Calculated properties

- CuAu-I-type PtMn, uniaxial strain ε = +3% along [001]: GGA-PBEsol (remark: doubtful: the run may have ended in a false, metastable or unconverged electronic or spin state) mean transverse strain -1.034 %
- Pb2TiTaO6 [P4/mmm], -0.8% uniaxial strain along [110]: GGA-PBE mean transverse strain 0.298 %
- ZnBiF₆ [R3̄], uniaxial strain ε = +2.4% along [0001]: GGA-PBEsol mean transverse strain -1.505 %
- palmierite-type Ba₃Nb₂O₈, uniaxial strain ε = +1.5% along [11̄00]: r²SCAN mean transverse strain -0.398 %
- YCr₆Ge₆ [P6/mmm], uniaxial strain ε = -0.5% along [0001]: GGA-PBEsol mean transverse strain 0.108 %
- ordered MoS₁.₅Te₀.₅ [P3m1], uniaxial strain ε = -0.75% along [0001]: PBE+D3(BJ) mean transverse strain 0.042 %
- ordered Sc₀.₆₂₅Al₀.₃₇₅N [R3̄m], uniaxial strain ε = -1.5% along [11̄00]: r²SCAN mean transverse strain 0.331 %
- Si₃Ge₂Sn [P3m1], uniaxial strain ε = +1% along [11̄00]: GGA-PBE mean transverse strain -0.216 %